{"compound": "the gas-phase ligand exchange MnCp2 + AlH3 → MnHCp + AlH2Cp", "method": "ωB97X-D3(BJ)", "new Mn–H bond length in the first product [Å]": 1.66, "Mn-H Mayer BO (bond formed, product 1)": 0.98, "Mn Hirshfeld charge (first product) [e]": 0.33, "length of the new aluminum–carbon bond in the second reaction product [Å]": 2.23, "Mayer's bond order for the new aluminum-carbon bond in the second-listed product": 1.88, "Hirshfeld charge of the aluminum atom in the second product [e]": 0.40}